Simulation summary

crystal, space group, functional, result
TlCuOF, "Ima2, #46", r²SCAN, total magnetic moment per atom 0.00 μ_B/atom
ilmenite CdTiO3, -, PBE, total magnetic moment per atom 0.00 μ_B/atom
RbFe2OCl5, "P-1, #2", r2SCAN+U, formation energy from the elements -1.45 eV per atom
HgRh2O4, "Fd-3m, #227", r²SCAN, average volume per atom 12.4 Å^3/atom